{"formula": "beta-sodium borohydride", "sg": "P42/nmc, no. 137", "xc": "r2SCAN with HSE06 band edges", "remark": "only lower bounds", "p type limit above valence band [eV]": 4.71, "n type limit below conduction band [eV]": 1.44}
{"formula": "ilmenite-type CuVO3", "sg": "R-3", "case": "Cl on O's site, in the growth that favours it most", "xc": "r2SCAN with HSE06 band edges", "remark": "further charges may be stable", "formation energy with Fermi level in mid gap [eV]": 1.91}
{"formula": "Ta3Te4", "sg": "C2/m, no. 12", "case": "(100) surface plane, outermost layer half a layer of Ta, subsurface Te", "xc": "r²SCAN", "mean tensile surface stress averaged over directions [N/m]": -0.3}
{"formula": "ZrPdF6", "sg": "R-3, no. 148", "case": "(10-11) surface plane, outermost layer half a layer of Pd, subsurface F, from the bulk band edges", "xc": "r²SCAN", "electron affinity [eV]": 5.78}
{"formula": "Ca5P3F", "sg": "P63/mcm", "case": "(10-10) surface, ending in P over Ca, from the bulk band edges", "xc": "r²SCAN", "ionization energy [eV]": 4.00}
{"formula": "aluminum nitride", "case": "complex of a magnesium-for-aluminum substitution and a nitrogen vacancy (MgAl–VN)", "xc": "HSE06", "net spin moment (charge +2) [μB]": 0, "net spin moment (charge +1) [μB]": 1, "net spin moment (charge 0) [μB]": 0, "net spin moment (charge -1) [μB]": 1, "net spin moment (charge -2) [μB]": 0}
{"formula": "Cd4TeSe2S", "sg": "I-42m", "case": "F on Te's site", "xc": "r2SCAN+rVV10 with HSE06 band edges", "remark": "further charges may be stable", "transition level above valence band (+1/-1) [eV]": 1.49, "transition level below conduction band (+1/-1) [eV]": 0.07}
{"formula": "SrNb2V2O11", "sg": "Cm", "case": "O vacancy, site 4b at 0.47 0.26 0.74", "xc": "r2SCAN with HSE06 band edges", "remark": "further charges may be stable; By its imaginary polar vibration the perfect crystal would distort at 0 K, and these numbers are for the undistorted form", "zero phonon line (hole capture at charge +1) [eV]": 3.25, "relaxation energy (hole capture at charge +1) [eV]": 1.20, "mean phonon energy (hole capture at charge +1) [meV]": 80, "lower bound on the Huang Rhys factor (hole capture at charge +1)": 15.1, "classical barrier to nonradiative capture (hole capture at charge +1) [eV]": 0.87, "emission peak if radiative (hole capture at charge +1) [eV]": 2.05}
{"formula": "Ca(OH)Cl", "sg": "P63mc", "case": "interstitial Cl", "xc": "r2SCAN with HSE06 band edges", "unpaired electrons (charge +1)": 0.00, "unpaired electrons (charge 0)": 1, "unpaired electrons (charge -1)": 0.00}
{"formula": "BaYAgSe2S", "sg": "Cmcm", "case": "(011) surface, ending in Ag over Se, from the bulk band edges", "xc": "r2SCAN+rVV10", "ionization energy [eV]": 5.40}
{"formula": "AlSc5", "sg": "Cmmm, no. 65", "case": "(010) surface plane, outermost layer Sc, subsurface Sc and ScAl", "xc": "r²SCAN", "outer atoms move out from slab middle (Sc) [Å]": -0.18}
{"formula": "NbSnF7", "sg": "P21/m, no. 11", "case": "fluorine vacancy (VF), site 2e at 0.38 0.25 0.42", "xc": "r2SCAN+rVV10 with HSE06 band edges", "remark": "By its imaginary polar vibration the perfect crystal would distort at 0 K, and these numbers are for the undistorted form", "transition level above valence band (+1/0) [eV]": 3.34, "transition level below conduction band (+1/0) [eV]": 1.08, "transition level above valence band (0/-1) [eV]": 4.12, "transition level below conduction band (0/-1) [eV]": 0.31}
{"formula": "Al3GaN4", "sg": "Pmn21, no. 31", "case": "(100) surface plane, outermost layer GaAlN2, subsurface Al2N2, from the bulk band edges", "xc": "HSE06", "electron affinity [eV]": 1.78}
{"formula": "Ba2MgGe2O7", "sg": "P-421m", "case": "O vacancy, site 4e at 0.36 0.86 0.73, in the growth that favours it most", "xc": "r2SCAN with HSE06 band edges", "remark": "further charges may be stable", "formation energy with Fermi level in mid gap [eV]": 0.55}
{"formula": "In2ZnCu2S5", "sg": "Cm, no. 8", "case": "zinc vacancy (VZn)", "xc": "r2SCAN with HSE06 band edges", "remark": "further charges may be stable", "unpaired electrons (charge -1)": 1, "unpaired electrons (charge -2)": 0.00}
{"formula": "Ca2AtCl3", "sg": "C2/m, no. 12", "xc": "r2SCAN+rVV10", "energy above hull [meV/atom]": 45, "density [g/cm³]": 3.38, "formation energy with spin-orbit coupling [eV/atom]": -2.418}